Simulation summary

| compound | symmetry | method | result | experiment |
|---|---|---|---|---|
| Ca3Au2Ga9 | No. 71 | DFT-r2SCAN | mean net atomic charge of Ca from Bader analysis 1.36 e; mean net atomic charge of Au from Bader analysis -0.98 e; mean net atomic charge of Ga from Bader analysis -0.24 e | - |
| Sc4TiAs5 | No. 87 | DFT-r2SCAN | bare plasma frequency ωpl 3.14 eV; r.m.s. Fermi speed 5.17 ×10⁵ m/s; electrical resistivity times electron MFP 26.3 ×10⁻¹⁶ Ω m²; smallest intraband plasma frequency 3.05 eV; maximum plasma frequency 3.31 eV; best-axis ρλ 24.2 ×10⁻¹⁶ Ω m² | - |
| ordered FeSb0.5As1.5 | No. 6 | DFT-r2SCAN | mean atomic volume 17.2 Å3/atom | - |
| RbAgTiTe3 | No. 11 | r2SCAN+rVV10 | mean atomic volume 30.2 Å3/atom | - |
| La2Pt6GaB | I4mm | DFT-r2SCAN | shear modulus of elasticity 48.8 GPa; Young's modulus 132 GPa; ν 0.35; crystallographic density Dx 13.9 g cm⁻³; bulk modulus 150 GPa; universal anisotropy factor AU 0.02 | - |
| Sc5Ru4Pb | No. 123 | DFT-r2SCAN | N(EF) 0.41 per eV per atom | - |
| phosphorus | No. 10 | DFT-HSE06 | theoretical Eg 0.53 eV | P (black phosphorus, orthorhombic, Cmce): band gap 0.34 eV (direct, approximate) |
| La4PdGe2 | No. 122 | DFT-r2SCAN | average interband dielectric loss factor ε″ over the 800–2500 nm band 24 | - |
| NiCu4Sn | No. 59 | DFT-r2SCAN | bare plasma frequency ωpl 6.11 eV; r.m.s. Fermi speed 6.63 ×10⁵ m/s; electrical resistivity times electron MFP 9.25 ×10⁻¹⁶ Ω m²; smallest intraband plasma frequency 5.80 eV; maximum plasma frequency 6.54 eV; best-axis ρλ 8.82 ×10⁻¹⁶ Ω m² | - |
| Pb2LuAl3O8 | No. 224 | r2SCAN + SOC | VB spin splitting 0.00 meV; α (VB spin splitting) 0.00 eV Å; conduction-band spin splitting Δc 0.00 meV; conduction-band spin-splitting constant α 0.00 eV Å | - |
| C20H18CdN2O10 | P-1 | r2SCAN+rVV10 shifted to the HSE06 gap | direct absorption onset at α = 1 μm⁻¹ 3.62 eV; theoretical absorption edge offset above Eg 0.54 eV; direct absorption onset at α = 10 μm⁻¹ 4.57 eV; 589 nm absorption coefficient due to k-conserving transitions 0.00 per μm; limiting efficiency of a 0.5-micrometre-thick solar cell based on the direct absorption spectrum 1.3 % | - |
| Y2Pd2In | No. 15 | DFT-r2SCAN | C_abs/V of a small sphere in water (400–700 nm) 26 μm²/μm³; C_abs/V of a small sphere in water (700–1350 nm) 5.1 μm²/μm³ | - |
| YAuZnIn | F-43m | DFT-r2SCAN | Y 4d projected DOS at the Fermi level (states/eV per Y atom) 0.39; Au 5d projected DOS at the Fermi level (states/eV per Au atom) 0.051; Zn 3d projected DOS at the Fermi level (states/eV per Zn atom) 0.005; In 5s projected DOS at the Fermi level (states/eV per In atom) 0.070; In 5p projected DOS at the Fermi level (states/eV per In atom) 0.25 | - |
| ordered Ba0.5Sr0.5AgBi | No. 164 | r2SCAN+rVV10 | average Bader volume of Ba 29.1 Å^3; average Bader volume of Sr 20.5 Å^3; average Bader volume of Ag 27.2 Å^3; average Bader volume of Bi 40.9 Å^3 | - |
| KPuSn2Cl8 | No. 2 | r2SCAN+rVV10 | electron DOS effective mass 8.4 m_0; effective density of states at the conduction band edge at 300 K 6.1e+20 cm^-3; separation between the lowest conduction band and the next one of the same spin 0.01 eV; spin splitting between the conduction band edges 1.53 eV; m*_DOS,h 20 m_0; VB effective density of states at 300 K 2.3e+21 cm^-3 | - |
| Ca2Pd4Sn3Bi | No. 115 | DFT-r2SCAN | mean net atomic charge of Ca from Bader analysis 1.47 e; mean net atomic charge of Pd from Bader analysis -0.86 e; mean net atomic charge of Sn from Bader analysis 0.17 e; mean net atomic charge of Bi from Bader analysis 0.01 e | - |